{"formula": "Ruddlesden-Popper strontium orthotitanate", "xc": "DFT (r2SCAN)", "dE_g/dT due to thermal expansion at 300 K [meV/K]": -0.06, "ΔE_g from zero-point lattice expansion [meV]": -12, "implicit (lattice dilation) shift of E_g at 300 K from its static-lattice value [meV]": -25}
{"formula": "langasite-type La₃Ga₅ZrO₁₄", "xc": "DFT (r2SCAN)", "rms thermal displacement of La atoms parallel to c at 298 K [Å]": 0.078, "root mean square atomic displacement (La, ⊥ c, 298 K) [Å]": 0.082, "rms thermal displacement of Ga atoms parallel to c at 298 K [Å]": 0.071, "root mean square atomic displacement (Ga, ⊥ c, 298 K) [Å]": 0.080, "rms thermal displacement of Zr atoms parallel to c at 298 K [Å]": 0.065, "root mean square atomic displacement (Zr, ⊥ c, 298 K) [Å]": 0.075}